a SnO/MoTeSe van der Waals heterostructure was studied in r²SCAN+rVV10 with HSE06 band edges (remark: this method failed a lab check: barrier for holes), where its E_v(MoTeSe) - E_v(SnO) equals 0.459 eV. Within r²SCAN+rVV10 with HSE06 band edges, the MgAl2O4(110)/BaO(100) heterojunction, coincidence cell 2 is found to have an E_v(MgAl2O4) - E_v(BaO) of -2.52 eV and an E_c(MgAl2O4) - E_c(BaO) of 1.52 eV. Within r2SCAN meta-GGA, the InAlAs2(110)–CoSi2 interface is found to have an interface energy per unit area of 1.42 J/m^2. V2GaC(0001) on a GeAsSe(001) substrate was studied in r²SCAN+rVV10 with HSE06 band edges (remark: this method failed a lab check: a barrier's change between two metals on one substrate), where its φ_Bn equals 1.19 eV and its φ_Bp equals 1.09 eV. the junction between GaAs and ZnSe, (110) orientation, at the in-plane lattice constant of GaAs was studied in HSE06 + spin-orbit coupling (remark: this method failed a lab check: barrier for electrons), where its E_c(ZnSe) - E_c(GaAs) equals 0.0679 eV. Experimentally, the interface of ZnSe with GaAs has a conduction band offset of 0.26 eV (in size, (001) face, ZnSe on GaAs(001), Zn-rich interface, photoemission). P2/c GdTaO4(11-1) on P21/c HfO2(11-1) was studied in r²SCAN+rVV10, where its work of separation W_sep equals 2.09 J/m^2, its shortest interatomic distance across the interface equals 1.93 Å and its interface dipole potential step ΔV equals -0.301 eV. Within r²SCAN+rVV10, ilmenite-type CaSnO3(10-14) deposited on CuGaSe2(110), coincidence cell 2 is found to have a work of separation W_sep of 1.03 J/m^2, a shortest interatomic distance across the interface of 1.85 Å and an interface dipole potential step ΔV of -0.472 eV. Within r²SCAN+rVV10, P42/mnm MgF2(100) on P3221 SiO2(01-11) is found to have a shortest interatomic distance across the interface of 1.62 Å. Pnma Ca2Ge(100) on Pnma SrCaSn(001) was studied in r²SCAN+rVV10, where its work of separation W_sep equals 1.17 J/m^2, its shortest interatomic distance across the interface equals 3.10 Å and its interface dipole potential step ΔV equals -0.242 eV. ScAl3(100) deposited on MgF2(100) was studied in r²SCAN+rVV10 (remark: this method failed a lab check: work of separation), where its work of separation W_sep equals 0.547 J/m^2. Within r²SCAN+rVV10, Cu3Au(111) deposited on CoPt(101) is found to have a work of separation W_sep of 3.65 J/m^2, a shortest interatomic distance across the interface of 2.60 Å and a ΔΦ (Cu3Au relative to CoPt) of -0.156 eV. Within r²SCAN+rVV10, Im-3m Cr(111) on P-3m1 CaZn2P2(0001) is found to have a shortest interatomic distance across the interface of 2.52 Å and an interface dipole potential step ΔV of -0.156 eV. a PtSe2/WSe2 van der Waals heterostructure was studied in r²SCAN+rVV10 with HSE06 band edges (remark: this method failed a lab check: barrier for holes), where its E_v(WSe2) - E_v(PtSe2) equals 0.549 eV. Within r²SCAN+rVV10 with HSE06 band edges, P42/mnm MgSb2O6(001) on P4/nmm Ba2OTe(001) is found to have an E_v(MgSb2O6) - E_v(Ba2OTe) of -1.84 eV and an E_c(MgSb2O6) - E_c(Ba2OTe) of -0.986 eV. R-3m YOF(0001) on I4/mmm BaO2(001) was studied in r²SCAN+rVV10, where its work of separation W_sep equals 0.343 J/m^2, its shortest interatomic distance across the interface equals 2.55 Å and its interface dipole potential step ΔV equals -0.0343 eV. Within r²SCAN+rVV10, TiGe2(111) deposited on Mg(10-11) is found to have a work of separation W_sep of 1.71 J/m^2, a shortest interatomic distance across the interface of 2.58 Å and a ΔΦ (TiGe2 relative to Mg) of 0.609 eV. Within a dielectric-dependent hybrid + spin-orbit coupling, the junction between BaHf0.5Ge0.5O3 and Ba0.5Pb0.5Sn0.5Ti0.5O3, (001) orientation, at the in-plane lattice constant of Ba0.5Pb0.5Sn0.5Ti0.5O3 is found to have an E_v(BaHf0.5Ge0.5O3) - E_v(Ba0.5Pb0.5Sn0.5Ti0.5O3) of -0.682 eV, a calculated energy gap of BaHf0.5Ge0.5O3 of 6.33 eV and a calculated energy gap of Ba0.5Pb0.5Sn0.5Ti0.5O3 of 4.09 eV. ferroelectric orthorhombic ZrO2(110) deposited on K3AuO(110) was studied in r²SCAN+rVV10, where its work of separation W_sep equals 1.72 J/m^2, its shortest interatomic distance across the interface equals 1.96 Å and its interface dipole potential step ΔV equals 3.95 eV. CaAg(111) deposited on Zr(10-11) was studied in r²SCAN+rVV10, where its work of separation W_sep equals 2.17 J/m^2, its shortest interatomic distance across the interface equals 2.84 Å and its ΔΦ (CaAg relative to Zr) equals -0.749 eV. Within r²SCAN+rVV10, In(110) deposited on LaMg2(100), coincidence cell 4 is found to have a work of separation W_sep of 2.39 J/m^2, a shortest interatomic distance across the interface of 2.91 Å and a ΔΦ (In relative to LaMg2) of 1.24 eV. the SiGe(110)–YSb interface was studied in r2SCAN meta-GGA, where its interface energy per unit area equals 0.833 J/m^2. Ag(111) deposited on Cu2ZnGeS4(103) was studied in r²SCAN+rVV10, where its shortest interatomic distance across the interface equals 2.48 Å and its interface dipole potential step ΔV equals -0.679 eV. a SnO/Mo0.5W0.5Se2 van der Waals heterostructure was studied in HSE06 with r²SCAN's spin-orbit shift, where its calculated energy gap of Mo0.5W0.5Se2 equals 1.76 eV and its calculated energy gap of SnO equals 3.96 eV. Within r²SCAN+rVV10 with HSE06 band edges, Ru2Si(010) on a ZrCoBi(110) substrate (remark: this method failed a lab check: a barrier's change between two metals on one substrate) is found to have a φ_Bn of 0.419 eV and a φ_Bp of 0.876 eV.